Computed values

PBE force theorem predicts that Co2MnB (Pnma, No. 62) (transition: Curie) has a Curie-Weiss temperature by the force theorem of 1001 K, a magnon bandwidth by the force theorem of 557 meV and a spin-wave stiffness by the force theorem of 325 meV Å².